First-principles data

| Formula | Space group | Case | Method | Result |
|---|---|---|---|---|
| AlGaZnS2O2 | C2, #5 | biaxial ε∥ = -2%, (001) plane | DFT (LDA) | total energy per atom referenced to zero strain 7.559 meV atom⁻¹; avg. in-plane stress (+ = tension) -3.928 GPa |
| SiGe | P2_1, #4 | -1% uniaxial deformation along [100] | PET-MAD-S 1.6 (machine-learned potential) | total energy per atom referenced to zero strain 1.008 meV atom⁻¹; uniaxial stress (+ tensile, − compressive) -1.637 GPa |